Computed values

A lead substitutional on copper in tetragonal Cu2GaAlTe4 [I-42m, tetragonal] (substitution level 1/8) was studied in PBEsol (remark: doubtful), where its energy of substitution equals 1.19 eV. Within r2SCAN, an indium substitutional on cadmium (site 1 of 5) in trigonal Cd5ZnS5Te [P3m1, trigonal] (substitution level 1/20) is found to have an energy of substitution of 1.03 eV. A cobalt substitutional on gallium in hexagonal GaP (substitution level 1/18) was studied in r2SCAN (remark: doubtful), where its energy of substitution equals 1.59 eV. Within HSE06, a lead substitutional on gallium (site 1 of 2) in orthorhombic Zn3Ga2Ge3N8 [Cmm2, orthorhombic] (substitution level 1/4) (remark: doubtful: it includes the strain energy of another functional's geometry) is found to have an energy of substitution of 4.22 eV. Within r2SCAN, a lead substitutional on magnesium (site 2 of 3) in orthorhombic CaMg5Pt6 [Cmmm, orthorhombic] (substitution level 1/15) is found to have an energy of substitution of 1.51 eV. Cu substituting for Al in zinc-blende AlAs [F-43m] (1 in 16) was studied in PBEsol, where its energy of substitution equals 2.39 eV. Within LDA, a zinc substitutional on silicon (site 2 of 2) in 4H-SiC [P6_3mc, hexagonal] (substitution level 1/16) (remark: doubtful: it includes the strain energy of another functional's geometry) is found to have an energy of substitution of 4.46 eV. A tin substitutional on indium (next to 2 As and 2 Te) in tetragonal AgIn3As2Te2 [P-4m2, tetragonal] (substitution level 1/12) was studied in PBEsol (remark: doubtful), where its energy of substitution equals 0.57 eV. Pd substituting for Pt (4-fold site) in Ca2TiPt3Si4 [C222] (1 in 9) was studied in PBEsol, where its energy of substitution equals 0.62 eV. Within WC, a nickel substitutional on vanadium in orthorhombic MgVGaO4 [Imma, orthorhombic] (substitution level 1/4) (remark: doubtful: it includes the strain energy of another functional's geometry) is found to have an energy of substitution of 3.09 eV. Within HSE06, a carbon substitutional on nitrogen in hexagonal Zr4GaPN2 [P-6m2, hexagonal] (substitution level 1/8) is found to have an energy of substitution of 1.14 eV. A cadmium substitutional on lithium in orthorhombic Li2MnBr4 [Cmmm, orthorhombic] (substitution level 1/8) was studied in PBEsol (remark: doubtful), where its energy of substitution equals 3.10 eV.